DFT (LDA) gives Zr2CO (R3m) (on the lattice of Ti2CO) a DOS near E<sub>F</sub> (about ±0.2 eV) of 0.150 states/eV per atom and an average electron speed at the Fermi level of 5.680 10⁵ m/s.

BEEF-vdW gives rutile VO2 (P42/mnm) (+2% uniaxial strain along [110]) a DOS near E<sub>F</sub> (about ±0.2 eV) of 0.545 states/eV per atom, a spin polarisation in the vicinity of the Fermi level of 99.19 %, a highest spin moment of any atom of 1.103 μB, a strain energy of 4.730 meV/atom and a σ<sub>uniaxial</sub> (tensile > 0) of 7.678 GPa.